Computed values

Formula & Space group & Case & Functional & Remark & Result \\
\hline
La$_{2}$Mo$_{2}$O$_{9}$ & P1 & O vacancy (VO) & the study of a defect in HSE06 (with r²SCAN's lattice and size correction) & - & depth of the deepest anion vacancy level from the nearest band edge (HSE06) 0.80 eV \\
Li$_{10}$Mg$_{3}$N$_{10}$Zn$_{7}$ & C222 & N vacancy (VN) & the study of a defect in HSE06 (with r²SCAN's lattice and size correction) & - & depth of the deepest anion vacancy level from the nearest band edge (HSE06) 0.42 eV \\
Bi2HgO4 & C2/m & O vacancy & the study of a defect in HSE06 (with r²SCAN+rVV10's lattice and size correction) & - & depth of the deepest anion vacancy level from the nearest band edge (HSE06) 1.37 eV \\
Hg3CdTe4 & P-43m & Te vacancy & a hydrogen-like model (on r²SCAN+rVV10's band mass) & a hydrogen-like estimate & depth of the deepest anion vacancy level from the nearest band edge (HSE06) 0.01 eV; donor level below the CBM (HSE06) 0.00 eV \\
BaThS3 & Pnma & S vacancy & the study of a defect in HSE06 (on r²SCAN's structures) & - & depth of the deepest anion vacancy level from the nearest band edge (HSE06) 1.07 eV; donor level below the CBM (HSE06) 0.29 eV \\
Ba$_{2}$O$_{8}$Ti$_{3}$ & C2/m & O vacancy (VO) & the study of a defect in HSE06 (with r²SCAN's lattice and size correction) & - & depth of the deepest anion vacancy level from the nearest band edge (HSE06) 0.77 eV \\